First-principles data

At the r²SCAN level, SrScCmO$_4$ (Cmc2$_1$) shows an electron effective mass along a of 0.87 m₀, an electron effective mass along c of 1.1 m₀ and an electron effective mass m$_e$* along the b direction of 1.7 m₀. At the r2SCAN+rVV10 level, AsO2 (Pc) shows an effective mass of electrons at an angle of 9° to the normal of the ab plane of 1.0 m₀, an electron effective mass m$_e$* along the b direction of 1.3 m₀ and a conduction-band effective mass at 9° from the a axis of 2.0 m₀. At the r2SCAN+rVV10 level, C8H9CuF8N4Sb (P4/nmm) shows an ab-plane effective electron mass of 47 m₀. At the r2SCAN+rVV10 level, ZnIn$_2$Se$_4$ (zinc indium selenide) (P$\bar{4}$2m) shows an ab-plane effective electron mass of 0.15 m₀ and an electron effective mass along c of 0.18 m₀. At the r2SCAN+rVV10 level, In$_2$SiS$_3$ (P$\bar{1}$) shows an effective mass of electrons at an angle of 7° to [11$\bar{1}$] of 0.33 m₀, an effective mass of electrons at an angle of 16° to [1$\bar{1}$0] of 0.50 m₀ and an effective mass of electrons at an angle of 8° to [111] of 1.3 m₀. At the r²SCAN level, Tc$_2$AcO$_8$I (P$\bar{3}$m1) shows an ab-plane effective electron mass of 1.4 m₀ and an electron effective mass along c of 3.3 m₀. According to r2SCAN+rVV10, C$_{13}$H$_{10}$Cl$_5$NO (P$\bar{1}$) has an effective mass of electrons at an angle of 5° to the crystallographic b axis of 2.4 m₀ and a conduction-band effective mass at 6° from the a axis of 6.0 m₀. According to r²SCAN, TaSr$_2$Li$_3$N$_4$ (Pnnm) has an electron effective mass along a of 0.70 m₀, an electron effective mass along c of 0.71 m₀ and an electron effective mass m$_e$* along the b direction of 1.4 m₀. At the r²SCAN level, HgK$_2$F$_5$ (C2/c) shows an electron effective mass along a of 10 m₀ and an electron effective mass m$_e$* along the b direction of 39 m₀. At the r2SCAN+rVV10 level, C$_{24}$H$_{20}$Br$_2$N$_2$O$_4$ (P$\bar{1}$) shows a conduction-band effective mass at 16° from the a axis of 2.4 m₀, an effective mass of electrons at an angle of 8° to [111] of 3.3 m₀ and an effective mass of electrons at an angle of 26° to the crystallographic b axis of 8.9 m₀. According to r²SCAN, TiLi$_2$N$_2$ (P$\bar{3}$m1) has an ab-plane effective electron mass of 0.67 m₀ and an electron effective mass along c of 2.4 m₀. According to r²SCAN, Np$_2$MgBa$_3$O$_9$ (P$\bar{3}$m1) has an ab-plane effective electron mass of 3.7 m₀ and an electron effective mass along c of 30 m₀. According to r2SCAN+rVV10, C$_{16}$H$_{16}$N$_6$O$_{12}$ (P$\bar{1}$) has an effective mass of electrons at an angle of 5° to [110] of 1.9 m₀, an effective mass of electrons at an angle of 16° to [1$\bar{1}$0] of 4.5 m₀ and an effective mass of electrons at an angle of 7° to the normal of the ab plane of 14 m₀. According to r2SCAN+rVV10, Rb$_6$O$_2$Se (P31m) has an ab-plane effective electron mass of 0.37 m₀ and an electron effective mass along c of 0.35 m₀. According to r2SCAN+rVV10, CaSe2 (C2/c) has an electron effective mass along a of 0.073 m₀, an electron effective mass m$_e$* along the b direction of 0.32 m₀ and an electron effective mass perpendicular to the ab plane of 14 m₀. At the r²SCAN level, V$_2$AmYO$_8$ (I$\bar{4}$m2) shows an electron effective mass along c of 25 m₀.